| Compound | System | Theory | Remark | Work function φ [eV] |
|---|---|---|---|---|
| NbS$_{6}$W$_{2}$ | two-dimensional crystal, uniaxially strained by -2.4% along a shortest lattice vector | DFT-PBEsol | - | 5.76 |
| MoSe$_{4}$Zr | two-dimensional crystal | DFT-PBE | doubtful: the result may have an error that comes from the set-up or the analysis | 5.60 |